{"compound": "diffusion of the Si self-interstitial along the (103)[010] symmetric tilt grain boundary in C11b WSi2", "method": "RPBE", "remark": "not checked against measurements", "defect formation energy at the boundary minus that of the same defect in bulk WSi2 [eV]": -1.32}